Crystal & System & Functional & Remark & Computed mean energy of the second-lowest majority-spin Mn d level in the gap above the valence band edge [eV] & Computed bottom of the second-lowest majority-spin Mn d level in the gap (above the valence band edge) [eV] & Computed top of the second-lowest majority-spin Mn d level in the gap (above the valence band edge) [eV] & Filling of the second-lowest majority-spin Mn d level in the gap [%] & Share on Mn of the second-lowest majority-spin Mn d level in the gap [%] \\
\hline
β-Ga$_{2}$O$_{3}$ (C2/m) with 8.33% Mn occupancy of the Ga sublattice (N_Mn = 3.2×10²¹ cm⁻³) & ordered neutral dopants, site CN = 6 (O neighbors), undoped-host lattice (r2SCAN), site sym. m, w/o SOC & TASK on r2SCAN geometries & not checked against measurements; another form is close in energy, and other methods may prefer it & 2.45 & 2.26 & 2.54 & 0.0 & 61 \\
Mn-doped 4H-SiC (P6₃mc, 3.0×10²¹ cm⁻³, 6.25% of Si sites substituted) & periodic supercell, dopant charge state q = 0, k site next to 4 C, undoped r2SCAN cell parameters, site point group 3m, SOC not included & HSE06 on r2SCAN geometries & not checked against measurements; another form is close in energy, and other methods may prefer it & 2.23 & 2.13 & 2.54 & 0.0 & 46 \\